Simulation summary

Within r2SCAN+rVV10, a tetragonal P42/nmc Hf0.5Zr0.5O2 (100) film sandwiched between W(110) electrodes under short-circuit conditions (8 cation planes thick, ordered alloy, clamped to the polar phase's lattice, pseudocubic indices, fourfold axis in the plane along the polar phase's long axis, bcc W strained to fit the film, abrupt single-domain model, at the wider of its two interfaces) (remark: not checked against measurements) is found to have an interlayer spacing between the last cation layer of the film and the first electrode layer of 2.67 Å, a buckling of the first electrode layer of 0.23 Å, a Q_Bader/A of the electrode's nearer half of 2.06 e/nm², a mean Bader charge on the outermost oxygen atoms of the film of -1.27 e and a greatest out-of-plane protrusion of the film's O atoms past its interfacial cation layer of 1.20 Å. Within r2SCAN+rVV10, a shorted capacitor of tetragonal (P4mm) PbTiO3 (001) between Rh-ended RhAl(001) electrodes (17 cation planes thick, ending in TiO2, CsCl-type RhAl strained to fit the film, abrupt single-domain model, at the interface that the polarization points away from) (remark: not checked against measurements; the electrode is strained by up to 7.8%) is found to have an interlayer spacing between the last cation layer of the film and the first electrode layer of 2.33 Å, a buckling of the first electrode layer of 0.00 Å, a Q_Bader/A of the electrode's nearer half of 2.12 e/nm², a mean Bader charge on the outermost oxygen atoms of the film of -1.15 e and a greatest out-of-plane protrusion of the film's O atoms past its interfacial cation layer of 0.27 Å.